Calculations on Fm-3m Rb2Se(111) on P63/mmc MoS2(0001) with r2SCAN+rVV10 yield a work of separation of 0.276 J/m², a shortest distance across of 3.55 Å and an interface dipole of -1.63 eV. Calculations on F-43m BeTe (110) deposited on P4mm BaTiO3 (100), coincidence cell 4 with r2SCAN+rVV10 yield a work of separation of 0.659 J/m², a shortest distance across of 1.64 Å and an interface dipole of 1.01 eV. With r2SCAN+rVV10, we obtain for R-3m Ca2PI (0001) deposited on Fm-3m CaF2 (111) a work of separation of 0.116 J/m², a shortest distance across of 3.09 Å and an interface dipole of -0.162 eV. Calculations on Fm-3m ThO2 (111) deposited on F-43m GaAs (111)A, coincidence cell 3 with r2SCAN+rVV10 yield a work of separation of 1.30 J/m², a shortest distance across of 2.00 Å and an interface dipole of -1.27 eV. With r2SCAN+rVV10, we obtain for P63/mmc Sm(0001) on Fddd TiGe2(111) a work of separation of 2.93 J/m², a shortest distance across of 2.86 Å and a contact potential of -1.05 eV. Calculations on P6/mmm LaGa2 (0001) deposited on P-62m CaP (10-10) with r2SCAN+rVV10 (remark: this method failed a lab check: work of separation) yield a work of separation of 1.64 J/m². Calculations on Fd-3m CoAl2O4 (110) deposited on Fd-3m Ge (110), coincidence cell 2 with r2SCAN+rVV10 yield a work of separation of 1.28 J/m², a shortest distance across of 1.92 Å and an interface dipole of -0.305 eV. Calculations on P4/nmm LaCuOS(001) on P-3m1 SrZn2P2(10-11) with r2SCAN+rVV10 yield a work of separation of 1.55 J/m², a shortest distance across of 2.27 Å and an interface dipole of 0.417 eV. Calculations on Pmmn TaNi3 (010) deposited on P6/mmm LaZn5 (11-21), coincidence cell 3 with r2SCAN+rVV10 yield a work of separation of 3.76 J/m², a shortest distance across of 2.34 Å and a contact potential of 0.873 eV. With r2SCAN+rVV10, we obtain for Cmcm ZrSi2 (010) deposited on P-6m2 WC (10-11), coincidence cell 4 a work of separation of 4.84 J/m², a shortest distance across of 2.32 Å and a contact potential of -0.215 eV. With r2SCAN+rVV10, we obtain for Fddd Sc2Se3 (001) deposited on C2/c Y2SiO5 (20-1) a work of separation of 1.05 J/m², a shortest distance across of 1.97 Å and an interface dipole of 1.06 eV. Calculations on Cmmm BiTi8O7 (010) deposited on P-6m2 TaN (10-11) with r2SCAN+rVV10 yield a work of separation of 3.28 J/m², a shortest distance across of 2.04 Å and a contact potential of -0.0435 eV. With r2SCAN+rVV10, we obtain for R3m MoS2 (0001) deposited on P-4m2 InGaAs2 (112) [zincblende (110)] a work of separation of 0.253 J/m², a shortest distance across of 3.30 Å and an interface dipole of 0.138 eV. Calculations on Pm-3m Ca3BiN (110) deposited on Cmce BaB2Se6 (001) with r2SCAN+rVV10 yield a work of separation of 0.801 J/m², a shortest distance across of 2.70 Å and an interface dipole of -2.88 eV. Calculations on Fm-3m NdS (100) deposited on P4/mmm MnPt (001) with r2SCAN+rVV10 yield a work of separation of 2.67 J/m², a shortest distance across of 3.06 Å and a contact potential of -2.65 eV. Calculations on P-3m1 Sc2C (01-11) deposited on R-3m CuInO2 (01-12) with r2SCAN+rVV10 (remark: this method failed a lab check: work of separation) yield a work of separation of 5.41 J/m². With r2SCAN+rVV10, we obtain for Fd-3m LiZn(111) on Fd-3m LiGa(111) a work of separation of 1.78 J/m², a shortest distance across of 2.62 Å and a contact potential of -0.162 eV. With r2SCAN+rVV10, we obtain for Fm-3m Pt (111) deposited on Pm-3m MgAg (100) a work of separation of 3.60 J/m², a shortest distance across of 2.55 Å and a contact potential of 2.37 eV. With r2SCAN+rVV10, we obtain for P63/mmc Ti(0001) on P-4m2 AlInAs2(100) [zincblende (110)] (remark: this method failed a lab check: work of separation) a work of separation of 2.63 J/m². Calculations on P6_3/mmc Be (0001) deposited on P-4m2 Si3Ge (112) [diamond structure (110)] with r2SCAN+rVV10 (remark: this method failed a lab check: work of separation) yield a work of separation of 2.16 J/m². Calculations on Pm-3m MgPd (100) deposited on P6_3mc CdS (11-20) with r2SCAN+rVV10 (remark: this method failed a lab check: work of separation) yield a work of separation of 1.42 J/m². Calculations on I4/mcm CoSn2 (101) deposited on F-43m SiC (110) with r2SCAN+rVV10 (remark: this method failed a lab check: work of separation) yield a work of separation of 2.71 J/m². With r2SCAN+rVV10, we obtain for P-3m1 ZrS2 (0001) deposited on C2/c GdNbO4 (22-1) a work of separation of 0.781 J/m², a shortest distance across of 2.01 Å and an interface dipole of 0.456 eV. Calculations on R-3m Y2C(10-14) on Pnma YAlO3(001) with r2SCAN+rVV10 (remark: this method failed a lab check: work of separation) yield a work of separation of 1.77 J/m².